Simulation summary

Compound  Space group  Functional  E_f [eV/atom]  measured
Pt5Se4  P21/c  optB86b-vdW  -0.3  formation enthalpy = -58 kcal/mol (298 K)